Formula	Case	Theory	Remark	Result
elementary step CH2C(O)CHCC* + * → CCCHCO* + CH2* on Ru(10-11)	-	optB88-vdW//rev-vdW-DF2	the same calculation in rev-vdW-DF2 missed its lab check	E_a from the adsorbed reactant 1.07 eV
the reaction CH3CH2C(O)CCCHCHCH* → CH3CH2C(O)CCCHCHC* + H* on Mo(321)	-	rev-vdW-DF2	this method missed its lab check	E_a from the adsorbed reactant 0.58 eV
Ti(NH)I3* fragmentation step giving TiI3* + NH* on a TiN(100) slab with an N/Ti mixed termination	-	optB88-vdW//rev-vdW-DF2	the same calculation in rev-vdW-DF2 missed its lab check	E_a from the adsorbed reactant 2.58 eV
surface decomposition of CH3CH* to CH3C* + H* on the Si termination of tetragonal-phase WSi2(112)	-	RPBE//rev-vdW-DF2	the surface itself rearranges	E_a from the adsorbed reactant 0.82 eV
reaction CH3* → CH2* + H* on Si-terminated ZrSi2(021) (axes c < a < b)	-	rev-vdW-DF2	this method missed its lab check	E_a from the adsorbed reactant 1.05 eV
reaction Ta(N(CH3)2)* → Ta* + N(CH3)2* on N-terminated ε-TaN(10-11)	-	rev-vdW-DF2	this method missed its lab check	E_a from the adsorbed reactant 1.01 eV
reaction Cu(hfac)* → Cu* + hfac* on Cu(111)	hfac: hexafluoroacetylacetonate	r²SCAN+rVV10//rev-vdW-DF2	the same calculation in rev-vdW-DF2 missed its lab check	E_a from the adsorbed reactant 0.67 eV
CH3CHCHC_ads → CH2CHCHC_ads + H_ads on silicon-terminated NbSi2(10-12)	-	r²SCAN+rVV10//rev-vdW-DF2	the same calculation in rev-vdW-DF2 missed its lab check	E_a from the adsorbed reactant 1.40 eV
the reaction cyclo[CH(SiCl3)CHCHCHCH]* → cyclo[CH(SiCl2)CHCHCHCH]* + Cl* on Si-terminated Mo3Si(110)	-	optB88-vdW//rev-vdW-DF2	the same calculation in rev-vdW-DF2 missed its lab check; DFT didn't follow the whole path	E_a from the adsorbed reactant 0.67 eV; apparent activation energy relative to the gas-phase reactant -0.22 eV
SiFI* -> SiF* + I* on RhSi(011) with the MnP structure, Si-terminated, in the b < a < c setting	-	optB88-vdW//rev-vdW-DF2	the same calculation in rev-vdW-DF2 missed its lab check	E_a from the adsorbed reactant 0.38 eV
the reaction Al(N(CH3)2)Cl* → AlCl* + N(CH3)2* on Al/Ni-terminated NiAl(110)	-	rev-vdW-DF2	this method missed its lab check	E_a from the adsorbed reactant 1.05 eV
Si2H6_ad → 2 SiH3_ad on Ni/Si-terminated NiSi(111)	-	r²SCAN+rVV10//rev-vdW-DF2	the same calculation in rev-vdW-DF2 missed its lab check	E_a from the adsorbed reactant 0.53 eV; apparent activation energy relative to the gas-phase reactant -0.07 eV
the reaction AlH3Cl* → AlH2Cl* + H* on Al/Rh-terminated RhAl(110)	-	optB88-vdW//rev-vdW-DF2	the same calculation in rev-vdW-DF2 missed its lab check	E_a from the adsorbed reactant 0.07 eV
SiHF2_ads → SiF2_ads + H_ads on silicon-terminated NiSi2(111)	-	r²SCAN+rVV10//rev-vdW-DF2	the same calculation in rev-vdW-DF2 missed its lab check	E_a from the adsorbed reactant 0.91 eV
TaH2_ads → TaH_ads + H_ads on silicon-terminated TaSi2(10-12)	-	optB88-vdW//rev-vdW-DF2	the same calculation in rev-vdW-DF2 missed its lab check; the surface itself rearranges	E_a from the adsorbed reactant 0.58 eV
decomposition of adsorbed CCCCC to adsorbed CCCC and adsorbed atomic carbon over the Ni-terminated (100) surface of δ-Ni2Si (lattice constants b < a < c)	-	RPBE//rev-vdW-DF2	-	E_a from the adsorbed reactant 1.48 eV